- slab model of the antipolar orthorhombic Pbca Hf0.5Zr0.5O2 (211) surface (free-standing, 5 cation layers), indexed on a 10.0 × 5.2 × 5.1 Å cell, Hf and Zr in alternate planes, at -1.5% biaxial strain, bare: one-shot HSE06 on r²SCAN+rVV10 orbitals and geometries (remark: not checked against measurements; the k-mesh can miss a band edge) electron affinity (from the bulk band edge, face with the higher vacuum level) 2.65 eV, electron affinity (from the bulk band edge, face with the lower vacuum level) 2.59 eV
- bixbyite scandium sesquioxide, F_{O}-N_{O} associate, charge 0, atom: N with 4 Sc at 2.03 to 2.10 Å, part of the defect: r²SCAN ΔSCF (remark: such values missed their lab check) core-level N 1s binding-energy shift (relative to N on O's site at charge -1) 0.35 eV, initial-state part of the N 1s shift (relative to N on O's site at charge -1) 0.34 eV, final-state (screening) part of the N 1s shift (relative to N on O's site at charge -1) 0.01 eV
- α-quartz SiO2(0001), initially bare and closed by siloxane bridges, with 3.5 HF per nm² added, recoil ejection of SiF(OH) from the surface, kick along the outward normal to the group SiF(OH) as a whole, which has 2 Si-O bonds to the surface and whose Si lies 2.08 Å below the highest atom, 1.44 nm² cell at 0 K, one trajectory after a recoil of 19.79 eV, the departing fragment being the kicked atoms with any ligands that hung on them, less any that have broken away: r²SCAN molecular dynamics magnetic moment within the departing fragment's atomic spheres (at 7.01 fs) 0.00 μB, magnetic moment within the departing fragment's atomic spheres (at 14.2 fs) 0.00 μB, magnetic moment within the departing fragment's atomic spheres (at 23.18 fs) 0.00 μB, magnetic moment within the departing fragment's atomic spheres (at 35.92 fs) 0.00 μB, magnetic moment within the departing fragment's atomic spheres (at 66.17 fs) 0.00 μB, magnetic moment within the departing fragment's atomic spheres (at 119.6 fs) 0.00 μB
- shorted metal-ferroelectric-metal structure of Pca2_1 HfO2(001) with Ti(0001) as top and bottom electrodes, 8 cation planes thick, hcp Ti strained to fit the film, abrupt single-domain model, polarization counted from cubic fluorite: PBEsol on r²SCAN+rVV10 geometries (remark: the same calculation in r2SCAN+rVV10 missed its lab check; includes any change in the interface's bonding) change in the electron barrier on polarization switching (pointing away from the electrode minus toward it) 0.21 eV